Simulation summary

a 3-layer stack of BN in Ab Ba Ab stacking (site order: bottom to top, uppercase = anion) was studied in DFT (LDA) (remark: not checked against measurements), where its lattice constant (fixed at the lone layer's) equals 2.489 Å, its electrostatic potential step (vacuum above minus below) equals 0.0 mV and its out-of-plane 2D polarization (positive upward) equals 0.000 pC/m.
5-layer MoS<sub>2</sub> with AbA BcB AbA BaB AbA stacking (site order: bottom to top, uppercase = anion) was studied in DFT (LDA) (remark: not checked against measurements), where its lattice constant (fixed at the lone layer's) equals 3.120 Å, its electrostatic potential step (vacuum above minus below) equals -0.9 mV and its out-of-plane 2D polarization (positive upward) equals -0.008 pC/m.
a parallel WS<sub>2</sub> bilayer whose stacking order changes from AbA BcB to AbA CaC as one layer slides over the other (biaxially strained by +1%, stacking written from the bottom layer up, anion sites capitalized) was studied in r2SCAN+rVV10 (remark: not checked against measurements), where its lattice constant (fixed at the lone layer's with this strain) equals 3.205 Å, its change in the electrostatic potential step (vacuum above minus below) equals 112.4 mV, its switchable 2D polarization (half the magnitude of the change in the vertical dipole per area) equals 0.497 pC/m, its interlayer binding energy equals 21.26 meV/Å², its sliding barrier equals 14.36 meV per unit cell and its sliding barrier per area equals 1.614 meV/Å².